DFT results

0.5 ML O(3-fold hollow)/Mo(110)-(2×1), reacted tricarbonyl(1,3-cyclohexadiene)ruthenium (split into C8H8O2Ru (on Mo and O) and CO (on Mo)), adsorbed at an areal density of 0.89/nm² | r²SCAN on r²SCAN+rVV10 geometries (remark: other products may be lower) | work function (WF) of the surface with the adsorbed species: 4.71 eV
adsorbate-free Ru(0001), intact adsorbed Ru(EtCp)2, adsorbed at an areal density of 0.99/nm² | r²SCAN on r²SCAN+rVV10 geometries (remark: at best metastable, as a reacted form is lower) | work function (WF) of the surface with the adsorbed species: 3.35 eV
pristine (010) facet of Pnma NiSi (smallest lattice constant b), intact adsorbed SiH(NMe2)3, adsorbed at an areal density of 0.89/nm² | r²SCAN on r²SCAN+rVV10 geometries (remark: the thin slab distorts; the surface is metastable, as it has a lower form; at best metastable, as a reacted form is lower) | work function (WF) of the surface with the adsorbed species: 3.33 eV
clean RuAl(110) surface, intact adsorbed SOCl2, adsorbed at an areal density of 1.00/nm² | r²SCAN on r²SCAN+rVV10 geometries (remark: partly dissociated, with a bond stretched by over 18%; at best metastable, as a reacted form is lower) | work function (WF) of the surface with the adsorbed species: 5.16 eV
clean (001) face of TiSi₂ in the C54 structure, reacted N2O (split into N2 (on Ti) and O (on Si and Ti)), adsorbed at an areal density of 0.64/nm² | r²SCAN on r²SCAN+rVV10 geometries (remark: the thin slab distorts; the surface is metastable, as it has a lower form; other products may be lower) | work function (WF) of the surface with the adsorbed species: 4.04 eV
adsorbate-free W(110), reacted Mo(CO)6 (split into C5MoO5 (on W) and CO (on W)), adsorbed at an areal density of 0.88/nm² | r²SCAN on r²SCAN+rVV10 geometries (remark: other products may be lower) | work function (WF) of the surface with the adsorbed species: 5.32 eV
(111) face of TiN with a full O adlayer, one-third H-capped, occupying the positions of the missing next N layer, intact adsorbed Hf(OMe)4, adsorbed at an areal density of 1.08/nm² | r²SCAN on r²SCAN+rVV10 geometries (remark: an idealized termination) | work function (WF) of the surface with the adsorbed species: 2.90 eV
adsorbate-free Ir(111), reacted SF6 (split into F3S (on Ir) and 3 × F (on Ir)), adsorbed at an areal density of 0.98/nm² | r²SCAN on r²SCAN+rVV10 geometries (remark: other products may be lower) | work function (WF) of the surface with the adsorbed species: 5.88 eV
bare Cu(111), reacted SiH3(NiPr2) (split into C6H16NSi (on Cu) and H (on Cu)), coverage 1.14 per nm² | r²SCAN on r²SCAN+rVV10 geometries (remark: other products may be lower) | work function (WF) of the surface with the adsorbed species: 3.82 eV